First-principles data

amorphous mixed oxide of indium, gallium and zinc in the atomic proportions 1:4:1, O atom (bonded to 1 In, 2 Ga and 1 Zn at 1.88 to 2.20 Å), defect-free, melt-quenched sample 3 / HSE06 on r2SCAN geometries (remark: such values missed their lab check; a learned potential made the glass) / ¹⁷O NMR quadrupolar coupling parameter C_Q 2.53 MHz
gas-phase ligand exchange Rh(hfac)(CO)2 + BH3 → RhH(CO)2 + BH2OC(CF3)(CHC(CF3)(O)), hfac: hexafluoroacetylacetonate / r2SCAN-D4//ωB97X-D3(BJ) (remark: not checked against measurements; one step's saddle wasn't found in DFT) / enthalpy change at 298 K from the separated reactants to the singlet activated complex of step 2 of 2 -41.7 kJ/mol